Calculated properties

strontium copper oxide SrCuO₂ in Cmmm by DFT (r2SCAN) → average volume per atom 13.2 Å^3/atom
magnesium beryllium lead arsenide MgBePb₂As₄ in I4̄ by PET-OMAD-S (machine-learned potential) → average volume per atom 25.7 Å^3/atom